Within HSE06, neutral O at an interstitial site (Oᵢ) in V₃Cr₅ in P4/mmm, #123 (supercell of 32 atoms) is found to have a density of states within about 0.4 eV of the Fermi energy of 0.443 states/eV per atom.
Within HSE06, the ThFe₂Ge₂(101) surface in I4/mmm, #139 (thickness t = 7.5 Å) is found to have a calculated band gap of 0.00 eV.